AlH(CH3) on the (001) face of Al/Cu-terminated η2-CuAl in the b < c < a setting was studied in rev-vdW-DF2, where its net Bader charge on the adsorbate equals 0.09 e, its work function change on adsorption (one adsorbate per 1.23 nm²) equals 0.16 eV and its highest harmonic wavenumber of the adsorbate equals 3018 cm-1.

Within ωB97M-V//PBE0-D3(BJ), the gas-phase reaction Al(Me-amd)3 + H2O → Al(OH)(Me-amd)2 + HMe-amd (Me-amd: N,N'-dimethylacetamidinato) (remark: not checked against measurements; the saddle lies below the separated products; the reactants first form a complex; the barrier from the reactants' complex may be much higher) is found to have a Gibbs energy of activation at 298 K and 1 bar (one step, from separated reactants) of 32 kJ/mol, a Gibbs energy of activation at 500 K and 1 bar (one step, from separated reactants) of 67 kJ/mol and a Gibbs energy of activation at 700 K and 1 bar (one step, from separated reactants) of 101 kJ/mol.

Within BEEF-vdW on rev-vdW-DF2 geometries, an ordered monolayer of the thiol C11H25NS (R-SH → RS* + ½ H2, R = 11-aminoundecyl) on (110) face of bare tantalum (2-molecule cell, 5.21 molecules/nm²) (remark: not checked against measurements) is found to have a reaction energy per molecule (from the uncoated surface and the gas, negative if favourable) of -2.96 eV and a work function of the uncoated surface of 5.01 eV.

initially bare GaN(10-10), after adsorbing 2.0 H per nm² (0.99 nm² cell) was studied in r²SCAN+rVV10 (remark: from a provisional projection), where its mean ICOHP of the intact back bonds to Ga before the modification (surface N bonded to 1 H of the added atoms) equals -7.05 eV and its mean ICOHP of the intact back bonds to Ga after the modification (surface N bonded to 1 H of the added atoms) equals -5.50 eV.

A nitrogen dopant on a sulfur site (N_S) in 2H-moly disulfide [P6_3/mmc] (2H phase, experimental lattice constants, charge state -1, C_3v symmetry) was studied in HSE06 hybrid DFT, where its mean distance from N to 3 Mo neighbours (for the defect's N) equals 2.009 Å.

Within r²SCAN on HSE06 geometries, the vacancy-tungsten pair (V_O–W_Hf) in monoclinic hafnium(IV) oxide [P2_1/c] (charge -2, spin 1, on the O site with 3 Hf at a mean 2.08 Å, about C1 symmetry, nucleus: O with 2 Hf at 2.03 to 2.14 Å and 1 W at 2.06 Å, 2.06 Å from the atom with the most spin) (remark: the ground state is unsure; in a test radical the isotropic part was over 25% off the all-electron value) is found to have an isotropic ¹⁷O hyperfine coupling a of -6.78 MHz and an axial ¹⁷O hyperfine coupling b (A∥ = a + 2b) of 2.96 MHz.

HfS2 (P-3m1) with 11.1% of the Hf sites occupied by V (1.7×10²¹ cm⁻³) (layered bulk, neutral dopants in a periodic supercell, undoped r2SCAN+rVV10 lattice parameters, without SOC) was studied in LAK on r²SCAN+rVV10 geometries (remark: not checked against measurements; the valence band edge is ill-defined), where its computed mean energy of the second-lowest majority-spin V d level in the gap (above the valence band edge) equals 0.82 eV, its computed bottom of the second-lowest majority-spin V d level in the gap (above the valence band edge) equals 0.73 eV, its computed top of the second-lowest majority-spin V d level in the gap (above the valence band edge) equals 0.85 eV, its filling of the second-lowest majority-spin V d level in the gap equals 0.0 % and its share on V of the second-lowest majority-spin V d level in the gap equals 81 %.

The band of the symmetric Si-C stretch of CH3 bonded to Si (mixed with the symmetric Si-O stretch of O bonded to two Si; the higher in wavenumber of 2 such; one mode per cell) at the reacting site after the step O-H* + SiMe3(NMe2) → O-SiMe3* + HNMe2 on Si0.5Ge0.5(100) with every dimer's Si capped by OH and its Ge by H, the OH groups on alternate sides of the row (slab model with a cell area of 1.2 nm²) was studied in rev-vdW-DF2 (remark: one random arrangement of the alloy; the product may have lower forms), where its harmonic wavenumber equals 639 cm-1.

Within r²SCAN+rVV10, a free-standing (001) film of 6 cation layers cut from antipolar orthorhombic (Pbca) HfO2 (indexed on a 10.0 × 5.2 × 5.0 Å cell, bare, doped with 2 La for Hf and 1 O vacancy per 52 Å² cell, dopants in the second cation layer) (remark: this method missed its lab check; includes a lasting rearrangement of the host) is found to have a segregation energy from the film's middle (negative if favorable) of -0.450 eV per La.

Within r²SCAN+rVV10, a 5-atom Al nanocluster on a bare rutile TiO2(110) support (best structure from the search, no reaction with the substrate) (remark: this method missed its lab check; an atom lies within the surface; the lowest form lies wholly beneath the top layer; depends on the slab's thickness) is found to have an energy per atom relative to the bulk metal of -0.87 eV, a binding energy per atom against free atoms (positive if bound) of 4.61 eV and an energy to split into adsorbed clusters of 3 and 2 atoms of -1.28 eV.

Within r2SCAN meta-GGA, an O atom (bonded to 1 In and 2 Ga; 2.69 Å from the defect) at an O vacancy holding one H (charge +1; as H on metal; the missing O was bonded to 3 Ga; nearest metals Ga at 1.8 Å, Ga at 2.0 Å, Ga at 2.5 Å, Ga at 3.4 Å and In at 3.6 Å) in a-In–Ga–Zn–O with cation ratio In:Ga:Zn = 1:4:1 (remark: such values missed their lab check; a learned potential made the glass) is found to have a quadrupole coupling C_Q of ¹⁷O of 4.97 MHz and a field-gradient asymmetry η of 0.65.

tungsten-doped GeO2 in the rutile (P42/mnm) structure (W on 2.08% of Ge sites, 7.5×10²⁰ W atoms per cm³) (periodic neutral doping, host r2SCAN lattice, site symmetry 2/m 2/m 2/m, without spin-orbit coupling) was studied in TASK on r²SCAN geometries (remark: not checked against measurements; another form is close in energy, and other methods may prefer it), where its computed mean energy of the lowest majority-spin W d level in the gap (above the valence band edge) equals 1.93 eV, its computed bottom of the lowest majority-spin W d level in the gap (above the valence band edge) equals 1.93 eV, its computed top of the lowest majority-spin W d level in the gap (above the valence band edge) equals 1.94 eV, its filling of the lowest majority-spin W d level in the gap equals 100 % and its share on W of the lowest majority-spin W d level in the gap equals 78 %.

Within r2SCAN meta-GGA, migration of the helium interstitial in OsAl [Pm-3m] (at the highest-energy saddle point for 3D diffusion, He coordinated by 1 Os and 2 Al) is found to have a shortest He-Os distance of 1.67 Å, a shortest He-Al distance of 1.96 Å, a distance of He from the nearest ideal Os site of 1.35 Å and a length of He's hop of 2.12 Å.

A palladium dopant on a zirconium site (Pd_Zr) in monoclinic zirconium(IV) oxide [P2_1/c] (spin-polarized, total moment 0 μB at charge state 0 and 1 μB at charge state -1) was studied in HSE06 hybrid DFT (remark: the host also self-traps holes; such values missed their lab check), where its emission width at 0 K (hole capture at charge -1) equals 0.57 eV.

A hydrogen interstitial next to a vanadium dopant on a silicon site in 4H-carborundum [P6_3mc] (4H polytype, charge 0, spin 1, on the quasi-cubic site of Si, about Cs symmetry, nucleus: Si with 4 C at 1.84 to 1.90 Å, 3.15 Å from the atom with the most spin, mean of 2 alike) was studied in PBEsol on HSE06 geometries, where its net spin on the atom (in its Voronoi cell) equals 0.009 electrons.

An O atom (bonded to H and C) of intact adsorbed acetic acid on bare β-Si3N4(10-10) (coverage 0.76 per nm²) was studied in r²SCAN ΔSCF on r²SCAN+rVV10 geometries (remark: its lab check passed, but had no case like this; at best metastable, as a reacted form is lower; a bond of the surface opens), where its core-level O 1s binding energy (from the vacuum level of the adsorbate-free surface, calibrated to one measured line) equals 538.06 eV.